DFT results

At the DFT-HSE06 level, Ca6SiGeO2 (P4/mmm, #123) ((2,2) superlattice) shows a density of 2.966 g/cm³ and a mean distance to the nearest neighbour of 2.549 Å.
According to DFT-r2SCAN, BaCaHg2Ge2 (P-3m1) (1 + 1 superlattice) has a density of 7.421 g/cm³, a mean distance to the nearest neighbour of 2.915 Å, a lattice constant a of 4.632 Å, a lattice constant c of 8.719 Å, a mean distance from Ba to its 12 nearest neighbours of 3.602 Å and a mean distance from Ca to its 12 nearest neighbours of 3.311 Å.
According to DFT-r2SCAN, Hf2Ta2InGa (P2/c, #13) ((2,2) superlattice) has a density of 13.00 g/cm³, a mean distance to the nearest neighbour of 2.875 Å, a lattice constant a of 7.565 Å, a lattice constant b of 6.411 Å, a lattice constant c of 10.23 Å and a β of the conventional cell of 111.6 °.
According to rev-vdW-DF2, SnTeSe (P-3m1, #164) ((4,4) superlattice) has a density of 6.460 g/cm³, a mean distance to the nearest neighbour of 2.912 Å, a lattice constant a of 4.113 Å, a lattice constant c of 22.83 Å, a mean distance from Se to its 3 nearest neighbours of 2.831 Å and a mean distance from Te to its 3 nearest neighbours of 3.027 Å.
According to DFT-r2SCAN, Ta2MoWN2 (P4mm, #99) ((1,1) superlattice) has a density of 14.90 g/cm³, a mean distance to the nearest neighbour of 2.197 Å, a lattice constant a of 3.084 Å, a lattice constant c of 7.847 Å, a mean distance from Mo to its nearest neighbour of 2.190 Å and a mean distance from W to its nearest neighbour of 2.195 Å.
According to DFT-r2SCAN, AgAuIn2 (Pmc21) (1 + 1 superlattice) has a density of 10.36 g/cm³, a mean distance to the nearest neighbour of 2.825 Å, a lattice constant a of 3.756 Å, a lattice constant b of 6.483 Å, a lattice constant c of 7.039 Å and a mean distance from Au to its 8 nearest neighbours of 2.864 Å.
According to DFT-r2SCAN, Rh8CuNi (P4/nmm, #129) ((2,2) superlattice) has a density of 11.82 g/cm³, a mean distance to the nearest neighbour of 2.624 Å, a lattice constant a of 2.688 Å, a lattice constant c of 36.77 Å, a mean distance from Ni to its 12 nearest neighbours of 2.601 Å and a mean distance from Cu to its 12 nearest neighbours of 2.645 Å.
According to DFT-r2SCAN, Ti2Co3Ir3 (R-3m, #166) ((2,2) superlattice) has a density of 13.18 g/cm³, a mean distance to the nearest neighbour of 2.570 Å, a lattice constant a of 5.375 Å, a lattice constant c of 25.66 Å, a mean distance from Co to its 12 nearest neighbours of 2.644 Å and a mean distance from Ir to its 12 nearest neighbours of 2.687 Å.